Calculated properties

Compound & Symmetry & System & Functional & Result \\
\hline
LaH$_2$I & No. 166 & - & HSE06+D3(BJ) & average volume per atom 19.5 Å³ per atom \\
RbMgCl3 & Pm-3m & - & WC & calculated min. direct gap 4.478 eV \\
ZrPtS$_2$Se$_2$ & No. 6 & - & r²SCAN+D3(BJ) & D$_{calc}$ 6.421 g/cm³; nearest-neighbor distance averaged over all atoms 2.482 angstrom; Pt–neighbour distance averaged over the 6 closest atoms 2.490 angstrom; Zr–neighbour distance averaged over the 6 closest atoms 2.618 angstrom \\
Ba$_3$GeS$_5$ & No. 215 & - & r²SCAN & total (electronic + ionic) dielectric constant 9.6 \\
Ta$_3$W & No. 10 & - & rMS-RPBEl & average DOS within approximately ±0.2 eV of the Fermi level 0.999 states/eV per atom; average Fermi velocity 4.916 10⁵ m/s \\
dehydroxylated pyrophyllite (Al$_2$Si$_4$O$_{11}$) & No. 2 & -0.75% uniaxial strain along [010] & r²SCAN+D3(BJ) & calculated energy gap 4.97 eV \\
ZrAuIn & No. 186 & - & HSE06 & average volume per atom 20.9 Å³ per atom \\
D1a WNi$_4$ & - & -1.2% uniaxial strain along [110] & PBEsol & average DOS within approximately ±0.2 eV of the Fermi level 0.937 states/eV per atom; total energy per atom referenced to zero strain 1.316 meV atom⁻¹; σ (uniaxial, tension positive) -2.971 GPa \\
SrPbHf2S5O & Imm2 & - & r²SCAN & heat of formation -1.90 eV atom⁻¹ \\
Mg$_2$SnSiAs$_4$ & No. 82 & - & PET-OMAD-S (machine-learned potential) & heat of formation -0.27 eV atom⁻¹ \\
Si$_2$CSn & No. 42 & - & HSE06 & calculated energy gap 0.39 eV \\
Ni$_5$Al$_3$ & No. 65 & - & r²SCAN+rVV10 & average volume per atom 11.3 Å³ per atom \\
Ag$_5$Cu$_3$ & No. 123 & - & PBEsol & minimum optical phonon frequency ω$_{min}$ at the Γ point (imaginary modes negative) 52.72 1/cm \\
TaGe$_2$ & No. 180 & +2.25% shear strain between [0001] and [1-100] & r²SCAN & nearest-neighbor distance averaged over all atoms 2.652 angstrom; minimum distance from Ta to its nearest neighbors 2.658 angstrom; longest Ta–X distance (X = first-shell neighbor) 2.896 angstrom \\
CaY$_2$Pt$_2$Au & No. 107 & - & PET-MAD-S 1.6 (machine-learned potential) & shear modulus (VRH average) 32.21 GPa; VRH-averaged elastic modulus E 84.38 GPa; ω$_{max}$(Γ) of the simulation cell 202.9 1/cm; mixing enthalpy with respect to P4/mmm CaY$_2$Au$_3$ and P4/mmm CaY$_2$Pt$_3$ -1.416 meV atom⁻¹; Hill-averaged Poisson ratio 0.310; longitudinal wave speed c$_L$ in a polycrystal 3.399 km/s \\
MgY$_3$C & No. 221 & - & PBEsol & average volume per atom 23.9 Å³ per atom \\